DD-PBE0 on HSE06 geometries predicts that the Fe-P pair (Fe<sub>Ga</sub>–P<sub>N</sub>) in GaN (charge -1, spin 2, about Cs symmetry, nucleus: Ga with 4 N at 1.91 to 1.96 Å, 3.14 Å from the atom with the most spin, mean of 2 alike) has a quadrupole coupling eQVzz/h of ⁶⁹Ga of -12.3 MHz and a net spin on the atom (in its Voronoi cell) of 0.008 electrons. PBEsol on HSE06 geometries gives the Be-Ge pair (Be<sub>Ga</sub>–Ge<sub>Ga</sub>) in β-Ga<sub>2</sub>O<sub>3</sub> [C2/m] (charge +1, spin 1/2, on the Ga site with 4 O at a mean 1.84 Å and the Ga site with 4 O at a mean 1.84 Å, about C1 symmetry, nucleus: Ga with 6 O at 1.91 to 2.12 Å, 2.12 Å from the atom with the most spin) a quadrupole coupling eQVzz/h of ⁶⁹Ga of 18.9 MHz and a net spin on the atom (in its Voronoi cell) of -0.006 electrons. DD-PBE0 on HSE06 geometries gives the Ga-N pair (Ga<sub>Al</sub>–N<sub>O</sub>) in alpha-Al<sub>2</sub>O<sub>3</sub> [R-3c] (charge +2, spin 1/2, about C1 symmetry, nucleus: Ga with 5 O at 1.82 to 2.13 Å, part of the defect, 2.64 Å from the atom with the most spin) a quadrupole coupling eQVzz/h of ⁶⁹Ga of 32.0 MHz and a net spin on the atom (in its Voronoi cell) of 0.003 electrons. PBEsol on HSE06 geometries predicts that the Ga-vacancy pair (Ga<sub>Mg</sub>–V<sub>O</sub>) in MgO (charge 0, spin 1/2, about C4v symmetry, nucleus: Ga with 5 O at 2.23 to 2.34 Å, part of the defect and with the most spin) has a quadrupole coupling eQVzz/h of ⁶⁹Ga of -15.0 MHz and a net spin on the atom (in its Voronoi cell) of 0.232 electrons. r2SCAN on HSE06 geometries predicts that Cl on O's site next to Ga on Zr's site in monoclinic ZrO2 [P21/c] (charge -1, spin 1/2, on the O site with 3 Zr at a mean 2.09 Å, about C1 symmetry, nucleus: Ga with 5 O at 1.90 to 2.11 Å and 1 Cl at 2.34 Å, part of the defect, 4.63 Å from the atom with the most spin) (remark: this charge is never the stable one; the sign means little, as η is near 1) has a quadrupole coupling eQVzz/h of ⁶⁹Ga of -14.2 MHz. PBEsol on HSE06 geometries predicts that the N-N pair (N<sub>O</sub>–N<sub>O</sub>) in InGaZnO<sub>4</sub> [P2/m] (Ga and Zn ordered in rows, charge -1, spin 1/2, on the O site with 2 Ga and 2 Zn at a mean 2.03 Å and the O site with 2 Ga and 2 Zn at a mean 2.03 Å, about C1 symmetry, nucleus: Ga with 4 O at 1.87 to 2.19 Å and 1 N at 1.91 Å, 1.91 Å from the atom with the most spin) has a quadrupole coupling eQVzz/h of ⁶⁹Ga of -21.4 MHz and a net spin on the atom (in its Voronoi cell) of -0.004 electrons. PBEsol on HSE06 geometries gives Al on In's site next to Ga on In's site in bixbyite In2O3 [Ia-3] (charge +1, spin 1/2, on the In site with 6 O at a mean 2.18 Å and the In site with 6 O at a mean 2.19 Å, about C1 symmetry, nucleus: Ga with 5 O at 1.91 to 2.06 Å, part of the defect, 2.71 Å from the atom with the most spin) (remark: the sign means little, as η is near 1) a quadrupole coupling eQVzz/h of ⁶⁹Ga of -15.3 MHz.